[strained cells' stresses (r2SCAN+rVV10)] CaMgZnAs2 [P3m1], temperature: 900, bands: hse06, carriers: electrons, doping: 19: longitudinal modulus used as AMSET input = 118 GPa
[strained cells' stresses (r2SCAN+rVV10)] Ga4GeSb2Te [I-42m], temperature: 600, bands: hse06, carriers: holes, doping: 19: longitudinal modulus used as AMSET input = 99 GPa
[strained cells' stresses (r2SCAN+rVV10)] PbGe3Se4 [Pm]: longitudinal modulus used as AMSET input = 58 GPa
[strained cells' stresses (r2SCAN+rVV10)] ScInSe3 [Cmc21]: longitudinal modulus used as AMSET input = 56 GPa
[strained cells' stresses (r2SCAN)] AgCuCdSiSe4 [I-4]: longitudinal modulus used as AMSET input = 87 GPa
[strained cells' stresses (r2SCAN+rVV10)] rhombohedral zinc thioindate: longitudinal modulus used as AMSET input = 80 GPa
[strained cells' stresses (r2SCAN)] AgZn2AlTe4 [I-42m]: longitudinal modulus used as AMSET input = 77 GPa
[strained cells' stresses (r2SCAN)] Ga2SiTe [I-42d]: longitudinal modulus used as AMSET input = 105 GPa
[strained cells' stresses (r2SCAN)] Zn2PbSiAs4 [I-4], temperature: 900, bands: hse06, carriers: holes, doping: 19: longitudinal modulus used as AMSET input = 113 GPa
[r²SCAN] chalcopyrite copper aluminum selenide, temperature: 600, carriers: holes, doping: 19: longitudinal modulus used as AMSET input = 114 GPa
[strained cells' stresses (r2SCAN)] CuZn3InS5 [P1]: longitudinal modulus used as AMSET input = 118 GPa
[strained cells' stresses (r2SCAN+rVV10)] MgZn2Se3 [Cmc21], temperature: 600, bands: hse06, carriers: electrons, doping: 19: longitudinal modulus used as AMSET input = 93 GPa
[strained cells' stresses (r2SCAN+rVV10)] AgPS [Pnma]: longitudinal modulus used as AMSET input = 87 GPa
[strained cells' stresses (r2SCAN)] zinc indium telluride [I-4]: longitudinal modulus used as AMSET input = 51 GPa
[strained cells' stresses (r2SCAN+rVV10)] half-Heusler YNiSb, temperature: 600, carriers: electrons, doping: 19: longitudinal modulus used as AMSET input = 186 GPa
[strained cells' stresses (r2SCAN)] LaCoN3 [C2/m]: longitudinal modulus used as AMSET input = 111 GPa
[strained cells' stresses (r2SCAN+rVV10)] SiBrCl2 [C2/m]: longitudinal modulus used as AMSET input = 13 GPa
[strained cells' stresses (r2SCAN)] CdBeS2 [I-42d]: longitudinal modulus used as AMSET input = 123 GPa
[strained cells' stresses (r2SCAN)] CdZn4Se4S [I-4], temperature: 600, bands: hse06, carriers: electrons, doping: 19: longitudinal modulus used as AMSET input = 100 GPa
[strained cells' stresses (r2SCAN+rVV10)] Cu3Ga3Te4Se2 [C2]: longitudinal modulus used as AMSET input = 101 GPa
[strained cells' stresses (r2SCAN)] Ca4PdO6 [R-3c]: longitudinal modulus used as AMSET input = 199 GPa
[strained cells' stresses (r2SCAN)] spinel cadmium aluminum sulfide: longitudinal modulus used as AMSET input = 137 GPa
[strained cells' stresses (r2SCAN+rVV10)] BiScS3 [Pnma], temperature: 600, bands: hse06, carriers: holes, doping: 19: longitudinal modulus used as AMSET input = 80 GPa
[strained cells' stresses (r2SCAN+rVV10)] Ba3In4O9 [R32]: longitudinal modulus used as AMSET input = 191 GPa